First-principles data

DFT-HSE06 predicts that As_Si–Te_Si in diamond cubic silicon [Fd-3m, no. 227] (most stable geometry for each charge state) (remark: the pair may not be bound) has a relaxation volume in charge state +2 with the Fermi level at the valence band maximum of 17.3 Å^3, a defect relaxation volume in charge state +2 at E_F = E_CBM of 11.6 Å^3, a slope of defect formation energy vs. (001) biaxial tensile strain, charge state +2, Fermi level at VBM of -133 meV/%, a lowest slope of formation energy vs. tensile strain among defect orientations, uniaxial stress along [110], charge +2, Fermi level at the valence band maximum of -91 meV/% and a maximum strain derivative of the defect formation energy over orientations, uniaxial tension along [110], charge state +2, Fermi level at the VBM of -34 meV/%.
r²SCAN on HSE06 geometries predicts that O_N–V_B in hexagonal boron nitride (at the measured lattice, charge 0, spin 1, about C2v symmetry, nucleus: B with 3 N at 1.40 to 1.46 Å, 1.4 Å from the atom with the most spin, mean of 2 alike) has a boron-11 quadrupole coupling constant (QCC) of 3.52 MHz and an atomic spin population (Voronoi partitioning) of -0.002 electrons.
DFT-HSE06 predicts that boron interstitial close to the SiO2/Si3N4 interface (1.1 Å into the amorphous Si3N4 from interface 2, bonded to 1 N + 2 O at charge +3, bonded to 1 N + 1 O + 1 Si at charge -1) (remark: one site in one model; this method missed its lab check) has a 29Si isotropic hyperfine interaction at the main spin-bearing atom, charge state 0 of -41.6 MHz.
PBEsol ΔSCF on r²SCAN geometries predicts that Ti_Hf–V_Hf in zircon-type hafnium silicate (charge -2, atom: O with 1 O at 1.49 Å and 1 Si at 1.70 Å, 1.8 Å from the defect) (remark: such values missed their lab check; less sure, as charge may have moved towards the hole) has an O 1s binding energy shift with respect to the pristine bulk of 1.12 eV.
r²SCAN + T-matrix and Boltzmann transport gives Cu on B's site in zinc-blende BP [F-43m] (charge -2, no free-carrier scattering, 1e20 defects/cm³) (remark: this method missed its lab check on dopants that give free carriers) an average inverse relaxation time for phonon-defect scattering at 1.5 THz (force-constant change ΔK only) of 0.037 ns⁻¹, an average inverse relaxation time for phonon-defect scattering at 2 THz (force-constant change ΔK only) of 0.12 ns⁻¹, an average inverse relaxation time for phonon-defect scattering at 3 THz (force-constant change ΔK only) of 0.63 ns⁻¹, an average inverse relaxation time for phonon-defect scattering at 4 THz (force-constant change ΔK only) of 2.3 ns⁻¹, an average inverse relaxation time for phonon-defect scattering at 6 THz (force-constant change ΔK only) of 31 ns⁻¹ and an average inverse relaxation time for phonon-defect scattering at 8 THz (force-constant change ΔK only) of 120 ns⁻¹.
rev-vdW-DF2 predicts that the band of the symmetric C-H stretch of CH3 bonded to Si (3 modes per cell) at the reacting site before the step O-SiMe3* + BCl3 → O-BCl2* + SiMe3Cl (earlier: SiMe3(NMe2) binds at O-H and loses NMe2 as HNMe2) on α-cristobalite SiO2(101) with a single-silanol density of 4.9 nm⁻² (computational cell 1.6 nm² in area) has a ⟨d⟩ of the stretching bonds of 1.103 Å.
optB86b-vdW gives bilayer HfS2 in antiparallel alignment as it slides from the AbC AcB to the AbC BaC configuration (site letters run upward through the stack, cations lowercase and anions uppercase) (remark: not checked against measurements) a maximum lateral force per unit area during interlayer sliding of 249 MPa.
harmonic transition-state theory on rev-vdW-DF2 gives the reaction H2O2* → OOH* + H* on Ir(111) precovered with 2.9 CH2CHCH2 per nm² (1.03 nm² cell) (remark: this method missed its lab check on clean surfaces' barriers) a base-10 logarithm of the forward reaction rate constant in s⁻¹ at 200 °C of 9.0, a base-10 logarithm of the forward reaction rate constant in s⁻¹ at 300 °C of 9.5 and a base-10 logarithm of the forward reaction rate constant in s⁻¹ at 400 °C of 9.8.
HSE06 on r²SCAN geometries predicts that heavily gallium-doped ZnTe (F-43m, 1.1×10²¹ dopant atoms/cm³ on 6.25% of the zinc sites) (periodic doping, neutral charge state, lattice vectors held at pristine r2SCAN+rVV10 values, SOC off) (remark: not checked against measurements; its carriers are neither clearly free nor bound; the conduction band edge is ill-defined) has a doping-induced conduction band edge shift ΔE_c for the lowest split level (majority spin) of -0.842 eV, a majority-spin spectral weight of the lowest CBM sublevel of 36 %, a ΔE on doping (2nd-lowest sublevel of the split CB edge, majority spin) of 0.194 eV and a spectral weight of the second-lowest CBM-derived level (majority spin) of 60 %.
DFT-r2SCAN predicts that an O atom (bonded to 2 In and 1 Zn; 2.90 Å from the defect) at interstitial H (charge +1; as a hydroxyl; nearest metals Zn at 2.4 Å, In at 2.7 Å, In at 2.7 Å, In at 2.8 Å and Zn at 2.9 Å) in non-crystalline In–Ga–Zn oxide with [In]:[Ga]:[Zn] = 2:1:2 (remark: not checked against measurements; a learned potential made the glass; without the cell's charged background, about 0.2 eV higher per unit of positive charge; with the core hole its sign may differ) has an initial-state O 1s binding energy relative to the average for oxygen in the defect-free film of -0.64 eV and an initial-state oxygen 1s core-electron binding energy minus that of the same atom without the defect of -0.30 eV.
PBEsol on rescaled r²SCAN geometries gives cleavage through a sheet of Ni on Cu sites in the (100) plane of Cu [Fm-3m] (3.92 Ni per nm² or 1 per 4 primitive cells of the plane, neutral cell, cut between atomic planes 1.79 Å apart) (remark: the same calculation in r2SCAN missed its lab check) a relaxed ΔW_sep per Ni atom (bulk-to-surface E_seg, negative if embrittling) of 0.38 eV and a relative change in relaxed work of separation with respect to the pure crystal of 6.6 %.
DFT-HSE06 predicts that Zn on Ga's site next to Zr on Ga's site in beta-Ga2O3 [C2/m] (in its lowest form at each charge) (remark: the supercell may bias an open shell's anisotropy; not checked against measurements) has a lowest eigenvalue of the elastic dipole tensor in charge state +1, with the Fermi level at the VBM (positive for lattice expansion) of 9.6 eV, an intermediate principal component of the defect elastic dipole in charge state +1, Fermi energy at the valence-band maximum, positive for a defect that expands the host of 15.2 eV and a P_1 in the +1 charge state for E_F = E_v (elastic dipole principal values ordered P_1 ≥ P_2 ≥ P_3, positive for dilatation of the crystal) of 15.7 eV.
r²SCAN ΔSCF gives an In atom (with a share of the trapped electrons; neighbours O at 2.12, 2.19, 2.24 and 2.45 Å; nearest metal Zn at 2.67 Å; 4.18 Å from the defect) at interstitial H (charge -1; as a hydroxyl; nearest metals Ga at 2.3 Å, In at 2.8 Å, In at 2.8 Å, In at 2.9 Å and Ga at 2.9 Å) in non-crystalline In–Ga–Zn oxide with [In]:[Ga]:[Zn] = 2:3:1 (remark: not checked against measurements; a learned potential made the glass; metals trap two of the electrons, and in HSE06 such forms are almost never as stable as charge +1; includes a lasting rearrangement of the glass; without the cell's charged background, about 0.2 eV higher per unit of positive charge) an indium 3d core-level binding energy minus its mean value in the film without defects of -0.01 eV.
RPBE gives a regular Si-Ge bond near the interface of SiO2 on Ge(001) (0.2 Å into the amorphous SiO2 from interface 2, total charge 0, reaction: Si-Ge + HF → Si-F + H-Ge) (remark: one path at one site in one model; an end point may not be fully relaxed; not checked against measurements) a barrier height for the reverse reaction of 1.47 eV.
DFT-HSE06 predicts that interstitial Co in HfZrO4 [Cmmm] (with the pure elements as reservoirs) (remark: a lower state may be missing; a hybrid suits this metal reservoir poorly; not checked against measurements) has a defect formation energy at mid-gap of 0.36 eV, a most stable charge state with the Fermi level at midgap of 2 e, an energy of formation for net charge +4 with the electron chemical potential at the VBM of -6.76 eV, an energy of formation for net charge +3 with the electron chemical potential at the VBM of -6.48 eV, an energy of formation for net charge +2 with the electron chemical potential at the VBM of -5.00 eV and an energy of formation for net charge +1 with the electron chemical potential at the VBM of -1.77 eV.
TASK predicts that a Ga vacancy (V_Ga) near the interface of an a-HfO2 film on a-InGa3Zn2O8 (3.0 Å deep in a-InGa3Zn2O8, measured from interface 1) (remark: one site in one model; one charge is only metastable; the glass itself may hold the carrier; the defect moves or rebonds away from this site; includes a wider rearrangement of the stack; the same calculation in HSE06 missed its lab check) has a +3/+2 trap level above the valence band edge of amorphous InGa3Zn2O8 of -0.49 eV.
LAK on r²SCAN geometries predicts that a Zn atom (bonded to 4 O at 1.90 to 2.10 Å) in amorphous indium-zinc oxide (1:5 In:Zn) (non-defective cell, melt-quench realization 6) (remark: such values missed their lab check; a learned potential made the glass) has a nuclear quadrupole coupling constant C_Q of ⁶⁷Zn of -24.6 MHz.
DFT-r2SCAN gives beryllium telluride [F-43m, no. 216] (tensile loading in the [100] direction, uniaxial stress state) (remark: past the first instability in r2SCAN) an elastic strain energy per atom under a tensile strain of 30% of 474.5 meV atom⁻¹, an elastic strain energy per atom under a tensile strain of 32.5% of 547.8 meV atom⁻¹, an elastic strain energy per atom under a tensile strain of 35% of 624.2 meV atom⁻¹, an elastic strain energy per atom under a tensile strain of 37.5% of 703.4 meV atom⁻¹, an elastic strain energy per atom under a tensile strain of 40% of 784.7 meV atom⁻¹ and an elastic strain energy per atom under a tensile strain of 42.5% of 867.8 meV atom⁻¹.
DFT-HSE06 predicts that Be_C–V_C in carbon [Fd-3m, no. 227] (charge -1, spin 1/2, about Cs symmetry, nucleus: C with 3 C at 1.50 to 1.51 Å, with the most spin) has a smallest-magnitude principal value of the ¹³C hyperfine tensor of 173 MHz, a principal ¹³C hyperfine coupling constant of intermediate magnitude of 173 MHz, a ¹³C hyperfine tensor eigenvalue with the largest absolute value of 348 MHz and a core-polarization correction to the ¹³C Fermi-contact hyperfine coupling of -66.1 MHz.
HSE06 on r²SCAN geometries gives an O atom (bonded to 3 Ga; 2.53 Å from the defect) at an O vacancy holding two H (charge 0; as two H on metals; the missing O was bonded to 3 Ga; nearest metals Ga at 2.0 Å, Ga at 2.1 Å, Ga at 2.5 Å, Ga at 3.4 Å and In at 3.5 Å) in amorphous indium-gallium oxide (1:5 In:Ga) (remark: such values missed their lab check; a learned potential made the glass) a nuclear quadrupole coupling constant C_Q of ¹⁷O of 6.38 MHz.
B2GP-PLYP-D3(BJ)//ωB97X-D3(BJ) predicts that gaseous PtCl2(PMe3) (name: dichloro(trimethylphosphine)platinum) (remark: not checked against measurements) has an ionization energy without geometry relaxation of 8.34 eV, an AIE of 8.10 eV, an E(neutral) − E(anion) with both at the neutral equilibrium geometry of 1.04 eV, an EA (adiabatic) of 1.55 eV and a vertical detachment energy of the anion of 2.80 eV.
binary-encounter-Bethe (BEB) theory on Hartree-Fock orbitals with an ωB97M-V threshold gives gaseous As(SH) (name: (sulfanyl)arsenic) (remark: this method missed its lab check) a total electron ionization (EI) cross-section maximum of 8.20 Å².
PW6B95-D3(BJ)//ωB97X-D3(BJ) predicts that the gas-phase reaction of Ti(CH3)Cl3 with (CH3)2NNH2 to form Ti(CH3N(CH3)NH)Cl3 by proton transfer and CH4 elimination (remark: the same calculation in ωB97M-V missed its lab check on activation energies) has an activation enthalpy at 298 K relative to the separated reactants on the singlet surface of 33.3 kJ mol⁻¹.
ωB97X-D3(BJ) predicts that gaseous TeMe(OtBu) (name: (tert-butoxo)(methyl)tellurium) has an E_ZPE of 4.443 eV.